Simulation summary

With ωB97M-V//ωB97X-D3(BJ), we obtain for gaseous Zn(NHtBu) (name: (tert-butylamido)zinc) an energy of the optimised anion relative to the vertically formed anion of -0.13 eV.
Calculations on Y2Mo3Si4 (P21/c) (r2SCAN structure, axes c < a < b) with LAK + Boltzmann transport with a constant mean free path (remark: not checked against measurements) yield a transverse Lorentz-force magnetoresistance Δρ/ρ (mean over three axes, B × MFP = 100 T nm) of 4.5 %, a transverse Lorentz-force magnetoresistance Δρ/ρ (mean over three axes, B × MFP = 1000 T nm) of 110 %, a longitudinal orbital MR (three-axis average, field × mean free path = 100 T nm) of 2.4 % and a longitudinal orbital MR (three-axis average, field × mean free path = 1000 T nm) of 34 %.
With PBE0-D3(BJ)//ωB97X-D3(BJ), we obtain for the gas-phase dissociation TiS → Ti + S (remark: not checked against measurements; a ground state's spin is unsure) a dissociation energy at 0 K of 4.91 eV.
Calculations on bis(dimethylamino)dimethylsilane adsorbed on clean Ru(0001) (1.01 nm² supercell) with transition-state theory on rev-vdW-DF2//r2SCAN+rVV10 (remark: this method missed its lab check on desorption) yield an Arrhenius activation energy of molecular desorption at 250 °C of 1.58 eV, a decadic logarithm of the molecular desorption rate constant in s⁻¹ at 150 °C of 1.7, a decadic logarithm of the molecular desorption rate constant in s⁻¹ at 250 °C of 5.3, a decadic logarithm of the molecular desorption rate constant in s⁻¹ at 350 °C of 7.8 and a decadic logarithm of the molecular desorption rate constant in s⁻¹ at 450 °C of 9.5.
With PBE0-D3(BJ)//ωB97X-D3(BJ), we obtain for e + SiH3(SH) → SH + SiH3+ + 2e (dissociative ionization, gas phase) (remark: not checked against measurements) a thermochemical threshold E_th(0 K) of 11.87 eV.
With r2SCAN+rVV10//rev-vdW-DF2, we obtain for the reaction Al(CH3CH(CH2)CH3)3Br* → Al(CH3CH(CH2)CH3)3* + Br* on Al-terminated Al3Ta(110) (remark: the same calculation in rev-vdW-DF2 missed its lab check) an intrinsic activation energy of the surface step, from the adsorbed reactant of 0.46 eV.
With DFT-PBEsol, we obtain for nonpolar layered hexagonal Al0.67Sc0.33N in which the layers are held flat, zinc substitutes for 18.8% of the cations and 6.25% of the nitrogen sites are left empty to compensate (fully relaxed Al23Sc16Zn9N45 supercell, one special quasi-random structure) (remark: not checked against measurements) an E − E_wz of 2.6 meV per formula unit.
With harmonic transition-state theory on rev-vdW-DF2, we obtain for the reaction HF* → F* + H* on Mo(110) precovered with 10.7 O per nm² (1.12 nm² cell) (remark: this method missed its lab check on clean surfaces' barriers; the layer rearranges into a lower form than its reference; the layer has a lower arrangement that the search missed) a log10 of the backward rate constant in site⁻¹ s⁻¹ at 300 °C and unit coverages of -3.0.
Calculations on the gas-phase dissociation RuCpMe(CO)2⁺ → RuCpMe(CO) + CO⁺ with ωB97M-V//ωB97X-D3(BJ) (remark: not checked against measurements) yield a D(0 K) of 8.48 eV.
With r2SCAN on r2SCAN+rVV10 geometries, we obtain for an O atom (bonded to C and Al, and to Ir of the surface) of intact adsorbed AlMe2(OiPr) on clean Ir(111) (at a coverage of 0.98/nm²) (remark: partly dissociated, with a bond stretched by over 18%) a net Bader charge of the oxygen atom in the ground state of -1.27 e, a Bader charge of O with the core hole (hole charge included) of -0.79 e and a number of electrons gained by the adsorbate on core-hole formation from Bader analysis, which overestimates the charge transfer of 0.50.
With vdW-DF-cx, we obtain for the Al-terminated θ-CuAl2(110) / one sheet of graphene / Al-terminated θ-CuAl2(110) junction (bottom to top, 1:4:1 surface-cell match, max strain 1.3%, close-packed rows of each layer rotated 28° then 28° from the layer below, zigzag rows for the sheet) (remark: the same calculation in r2SCAN missed its lab check; an idealized interface) a work of adhesion (between the graphene and the upper CuAl2) of 0.42 J/m².
With LAK on r2SCAN geometries, we obtain for a Ga atom (bonded to 5 O; 2.52 Å from the defect) at interstitial H (charge +1; as a hydroxyl; nearest metals Ga at 2.5 Å, Zn at 2.7 Å, Zn at 2.7 Å, In at 2.8 Å and Zn at 2.8 Å) in a-InGaZnO4 cooled at a rate of 3 × 10¹² K/s (remark: such values missed their lab check; a learned potential made the glass) a C_Q (e²qQ/h) of ⁷¹Ga of 26.4 MHz.
With r2SCAN on HSE06 geometries, we obtain for the vacancy–P complex (V(N)–P(Si)) in β-Si3N4 (charge -1, spin 1/2, on the N site with 3 Si at a mean 1.74 Å, about C1 symmetry, nucleus: Si with 4 N at 1.71 to 1.74 Å, 3.03 Å from the atom with the most spin) (remark: this charge is never the stable one; the isotropic part lacks core polarization) a ²⁹Si isotropic hf coupling (A_xx + A_yy + A_zz)/3 of -30.8 MHz and an axial component b of the ²⁹Si hyperfine tensor (A∥ = a + 2b) of -1.95 MHz.
With DD-PBE0 on HSE06 geometries, we obtain for a C-for-O substitution in low quartz (SiO2) (charge +1, spin 1/2, about C1 symmetry, nucleus: Si with 3 O at 1.61 to 1.64 Å and 1 C at 1.85 Å, 1.85 Å from the atom with the most spin) (remark: this charge is never the stable one) a site spin magnetisation (Voronoi-cell integration) of 0.024 electrons.
With hybrid DFT (HSE06), we obtain for a Na-for-Sr substitution in cubic SrTiO3 (Pm-3m) (Δμ_i = 0 for all elements, relative to the elemental phases) (remark: not checked against measurements) a formation energy for E_F in the middle of the band gap of 3.77 eV, a favoured charge state with the Fermi energy at the middle of the band gap of -1 e, a formation energy E_f of the defect with charge +1 for a Fermi level at the top of the valence band of 4.18 eV and a formation energy E_f of the defect with charge -1 for a Fermi level at the top of the valence band of 5.43 eV.
With ωB97M-V//ωB97X-D3(BJ), we obtain for e + ZrF(NH2) → NH2 + ZrF+ + 2e (dissociative ionization, gas phase) (remark: not checked against measurements; a ground state's spin is unsure) a thermochemical threshold E_th(0 K) of 10.96 eV.